Calculated properties

PtGaSi (space group No. 216), Pb incorporated on the Si sublattice (Pb(Si)), 1 in 8 / r2SCAN / substitutional energy 1.16 eV
Zr5Pb3As (space group P63/mcm), Zn substituting for As, 1 in 4 / r2SCAN / substitutional energy 1.46 eV
GeSb₄STe₆ (space group No. 164), Hf incorporated on the Sb sublattice (Hf(Sb)) (next to 6 Te), 1 in 12 / r2SCAN+rVV10+SOC (remark: doubtful: it includes the strain energy of another functional's geometry) / substitutional energy -1.55 eV
orthorhombic SiS2 (space group Ibam), I substituting for S, 1 in 24 / MACE-MPA-0 (machine-learned potential) (remark: doubtful: it includes the strain energy of another functional's geometry) / substitutional energy 1.62 eV
AgTeO₃ (space group No. 11), Br incorporated on the Te sublattice (Br(Te)) (6-fold site), 1 in 8 / r2SCAN+D3(BJ)-ATM (remark: doubtful: it includes the strain energy of another functional's geometry) / substitutional energy 6.38 eV
chalcopyrite AgInSe2 (space group I-42d), W substituting for In, 1 in 8 / r2SCAN+rVV10 (remark: doubtful: it includes the strain energy of another functional's geometry) / substitutional energy 3.33 eV
SbTe (space group No. 164), Li incorporated on the Sb sublattice (Li(Sb)) (site 2 of 3), 1 in 24 / HSE06+D3(BJ) (remark: doubtful: it includes the strain energy of another functional's geometry) / substitutional energy -1.71 eV
LaPd₂Al₄Si (space group No. 129), Ga incorporated on the Si sublattice (Ga(Si)), 1 in 4 / PET-OMAD-S (machine-learned potential) / substitutional energy 0.34 eV
AuCu₄In (space group No. 216), Ag incorporated on the In sublattice (Ag(In)), 1 in 4 / r2SCAN / substitutional energy 0.41 eV
Ca₂Pd₃AuGa₄ (space group No. 21), Sn incorporated on the Ga sublattice (Sn(Ga)) (site 2 of 3), 1 in 12 / HSE06 (remark: doubtful: it includes the strain energy of another functional's geometry) / substitutional energy 0.20 eV
BaCu₆SeTe₆ (space group No. 3), I incorporated on the Te sublattice (I(Te)) (site 2 of 4), 1 in 12 / HSE06 (remark: doubtful: it includes the strain energy of another functional's geometry) / substitutional energy 0.15 eV
C15 TaCo₂, Rh incorporated on the Co sublattice (Rh(Co)), 1 in 16 / PBEsol / substitutional energy 0.08 eV
Ba2TiOF6 (space group Cc), Br substituting for F (site 2 of 6), 1 in 24 / MS1 (remark: doubtful: it includes the strain energy of another functional's geometry) / substitutional energy 3.50 eV
Ag₂In₂Se₃Te (space group No. 5), Br incorporated on the Te sublattice (Br(Te)), 1 in 4 / optPBE-vdW / substitutional energy -0.27 eV
MgZr₄N₅ (space group No. 87), H incorporated on the N sublattice (H(N)) (next to 2 Mg and 4 Zr), 1 in 15 / r2SCAN / substitutional energy 3.78 eV
L12 PtCu₃, Ag incorporated on the Pt sublattice (Ag(Pt)), 1 in 8 / r2SCAN / substitutional energy 0.80 eV